Computed values

Calculations on Sc4In3N7 (R-3m) (ordered R-3m structure with 14% unlike-atom pairs) with PBE yield an energy relative to the R-3m order with 29% unlike pairs of -8.856 meV/atom.